Computed values

* free-standing HfO$_2$ slab (parent phase: monoclinic P21/c, orientation: (001), cation layers: 6), HF uptake: 1 per 26 Å² per face: r²SCAN+rVV10 (remark: not checked against measurements) E$_{surf}$ (mean of both faces, relative to the crystal and free HF at 0 K) 0.35 J/m2, relative energy ΔE taking the bulk m-phase (P21/c) and isolated HF at 0 K as zero 97.5 meV per cation, average adsorption energy E$_{ads}$ per HF molecule, referenced to the clean slab (negative if favourable) -2.761 eV
* isolated Ni⁰–Ta⁰ atom pair, pair energy minus the sum of the isolated-atom energies, lowest state found: scalar-relativistic r²SCAN (remark: not checked against measurements; lacks spin-orbit coupling, which matters here) potential energy of interaction with the atoms 1.6 Å apart 2.617 eV, potential energy of interaction with the atoms 1.8 Å apart -1.392 eV, potential energy of interaction with the atoms 2 Å apart -2.643 eV
* amorphous SiO2 with 4.1 OH per nm², reaction O-H* + Mo(C6H6)2 → O-Mo(C6H6)(C6H6·H)* at a full inhibitor layer of bis(dimethylamino)dimethylsilane (bound by SiMe2(NMe2)2 + H* → SiC4H12N* + C2H7N; 2.1 per nm²), less one molecule per cell,, 1.45 nm² cell, gas at 10 Pa: transition-state theory on optB88-vdW//r²SCAN+rVV10 (remark: not checked against measurements; a spectator ligand has slipped on or left its metal; one patch of a glass that a learned potential made; the reference layer relaxed to a lower form; the slab has a lower form; with estimated vibrations) k$_B$ T² d ln k/dT for the reaction from the adsorbed state at 250 °C 1.72 eV, log10 of the rate constant from the adsorbed state in s⁻¹ at 250 °C -4.6, decadic logarithm of the reverse reaction rate constant, k in s⁻¹, at 250 °C -0.8
* amorphous InGaZnO_x (In/Ga/Zn molar ratio 1/2/1), O atom (neighbours Ga at 1.86 Å (which has 3 O), Ga at 1.97 Å (5 O), In at 2.13 Å (5 O); 2.78 Å from the defect) at an O vacancy (charge +1; the missing O was bonded to 2 Ga and 1 Zn; nearest metals Zn at 1.8 Å, Ga at 1.8 Å, Ga at 2.9 Å, Ga at 3.2 Å and Ga at 3.2 Å): HSE06 on r²SCAN geometries (remark: a learned potential made the glass; this form is never the stable one in HSE06) local s spin magnetization inside the PAW sphere 0.004 electrons, atomic p spin population (PAW sphere) 0.039 electrons
* CH3CNCH3 adsorbed on Si-terminated IrSi(011) (axes b < a < c): RPBE//rev-vdW-DF2 (remark: the same calculation in rev-vdW-DF2 missed its lab check) ΔE$_f$ (vs. CH$_4$(g), NH$_3$(g), H$_2$(g)) 3.07 eV
* Ti$_2$AlN (space group P6$_3$/mmc), Ru atom occupying a N lattice site: DFT (r2SCAN) (remark: not checked against measurements) dissolution energy of Ru with bulk Ru and N$_2$ as reference states 8.09 eV
* freestanding (111)-oriented Hf$_{0.5}$Zr$_{0.5}$O$_2$ thin film 5 cation layers thick, cut from the ferroelectric orthorhombic Pca2_1 phase, polarization along c, alternating Hf and Zr planes, 1 F⁻ adsorbed on the positive surface and as many O replaced by F on the negative surface per 45 Å² cell: one-shot HSE06 on r²SCAN+rVV10 orbitals and geometries (remark: not checked against measurements; the k-mesh can miss a band edge) IP of the P+ surface 8.18 eV, ionization potential (IP) of the negative polar face 7.69 eV, E$_{vac}$ − E$_{CBM}$ at the positive polar face 2.64 eV, electron affinity χ of the negatively poled surface 2.15 eV, calculated electronic band gap (counting any surface states) 5.54 eV
* O-deficient site (V_O) with added H close to the a-Al$_2$O$_3$/a-In$_3$GaZn$_2$O$_8$ interface, within non-crystalline Al$_2$O$_3$, 0.4 Å from interface no. 2: DFT (r2SCAN) (remark: one site in one model; a nearby site is lower; a lower state of another sort isn't counted; includes a wider rearrangement of the stack; a lower structure may be missing; the passivant doesn't stay bonded at the defect; its depth differs with its charge; not checked against measurements) binding energy (positive if bound) relative to interstitial H 5.8 Å into the amorphous Al$_2$O$_3$, Fermi level at the VBM of amorphous In$_3$GaZn$_2$O$_8$ -0.23 eV, E$_B$, positive when bound, relative to interstitial H 5.8 Å deep in amorphous Al$_2$O$_3$, E$_F$ at the centre of the amorphous In$_3$GaZn$_2$O$_8$ gap -0.23 eV, H dissociation energy to interstitial H 5.8 Å into a-Al$_2$O$_3$, E$_F$ at the CBM of a-In$_3$GaZn$_2$O$_8$ -0.23 eV
* interstitial O in amorphous In-Ga-Zn-O with an In:Ga:Zn atomic ratio of 2:1:2, at a site where it rests at charge 0 as a peroxide ion, with O bonded to Ga at 1.93 Å, In at 2.32 Å, In at 2.50 Å, and O bonded to Ga at 1.99 Å, Zn at 2.05 Å: HISS (remark: a learned potential made the glass; not checked against measurements, and a related check on crystals missed; a single hole may be bound too weakly; one site in one model; includes a lasting rearrangement of the glass) effective electron–electron correlation energy U -0.99 eV
* O$_2$(ads) → 2 O(ads) on Cp-covered Rh(111) (1.9 Cp nm⁻²), supercell area of 1.57 nm²: rev-vdW-DF2 (remark: not checked against measurements) reaction energy relative to isolated adsorbed species, without coadsorbate interactions -2.54 eV
* amorphous InGaZnO_x (In/Ga/Zn molar ratio 3/1/1), In atom (bonded to 6 O at 2.12 to 2.28 Å), defect-free, melt-quenched sample 4: r²SCAN with semicore states (remark: such values missed their lab check, which had only other elements; a learned potential made the glass) quadrupole coupling constant C_Q of ¹¹⁵In 165 MHz
* fluorine substituting for oxygen in amorphous indium gallium zinc oxide (In:Ga:Zn = 1:1:4), site-averaged: HSE06 (relaxed in HSE06) (remark: a learned potential made the glass; not checked against measurements; some of its traps are shallow in r2SCAN, and may ionise in a larger cell) E$_c$ − ε(−1/+1) -0.70 eV